Compound; Symmetry; Case; Functional; Result
Zr2Te; C2/m; -; r²SCAN; "mass density 6.80 g/cm³; formation energy ΔEcp relative to the most competing phases 29 meV per atom; atomisation energy per atom 5.26 eV atom⁻¹; electronic density of states at the Fermi level N(EF) 0.55 per eV per atom"
Sc8C5; C2/m; -; r2SCAN+rVV10; "mass density 3.32 g/cm³; formation energy ΔEcp relative to the most competing phases 68 meV per atom; atomisation energy per atom 6.12 eV atom⁻¹; electronic density of states at the Fermi level N(EF) 0.35 per eV per atom"
MgZnTeSe; P3m1; start: r²SCAN; G0W0 from r2SCAN; "lowest direct r2SCAN+G0W0 bandgap 3.02 eV; ΔEg (direct minus fundamental, G0W0 from r²SCAN) 0.00 eV"
YZnGa; P63/mmc; -; r²SCAN; "particle elongation (Gibbs–Wulff construction) 1; equilibrium morphology flatness 1.27; area-weighted mean surface energy from the Wulff construction 1.18 J/m2; energy of formation of a 5 nm nanocrystal -0.456 eV atom⁻¹; particle sphericity from the Wulff construction 0.90"